According to B3LYP-D4/C-PCM with no outer waters, [Au(C$_{2}$H$_{4}$NO$_{2}$)(OH)]⁻(aq) (linear, singlet, ligand bound by 1 amine N; ligand, in any protonation state: glycinate) has a bond length from Au to the ligand's amine N of 2.073 Å and a bond length from Au to hydroxide of 2.018 Å.